First-principles data

Pt₃Se₄S₄ [R3] / DFT-LDA (remark: doubtful: it includes the strain energy of another functional's geometry) / E_f -0.2 eV per atom
Ti₃Ge [Pm-3n] / DFT-LDA / E_f -0.5 eV per atom
ZnSbO₂I [P2₁/m] / hybrid DFT (HSE06) (remark: doubtful: it relaxed to a cell whose proportions differ from the given one's by over 8%) / E_f -1.2 eV per atom
Ba₃Lu₂Se₆ [I4/mmm] / MACE-MPA-0 (machine-learned potential) / E_f -1.9 eV per atom
Zr₄B₂SnGe [P-6m2] / hybrid DFT (HSE06) / E_f -0.7 eV per atom
Cs₂MgI₂Cl₂ [I4/mmm] / DFT (PBEsol) / E_f -1.8 eV per atom
SrScTe₃ [C2/m] / DFT-LDA (remark: doubtful: it includes the strain energy of another functional's geometry) / E_f -1.2 eV per atom
BaRuRhP2 [I-4m2] / SevenNet-l3i5 (machine-learned potential) / E_f -1.0 eV per atom